First-principles data

elementary step *SiClI2 → *SiClI + *I on tetragonal-phase MoSi2(110) with mixed Mo/Si termination | rev-vdW-DF2 (remark: further bonds break past the saddle) | d_TS(Si-I), breaking bond 3.75 Å | magnitude of the TS imaginary frequency with the slab atoms held fixed 29 cm^-1 | net QTAIM charge on the adsorbate in the transition state -0.55 e | ΔZPE‡ (forward) 0.00 eV